First-principles data

interstitial C near the SiO₂/4H-SiC interfaces on both polar faces (model 3), 0.9 Å into the amorphous SiO2 from interface 1, the Si face, (0001), of 4H-SiC against SiO2, bonded to 1 C + 1 H at charge +2, bonded to 1 C + 1 H + 1 Si at charge -2; DFT-r2SCAN (remark: one site in one model; shallow levels aren't counted; the defect moves or rebonds away from this site); trap charge state in equilibrium with E_F at E_v of 4H-SiC 1 e; lowest-formation-energy charge state at the 4H-SiC conduction band minimum 0.00 e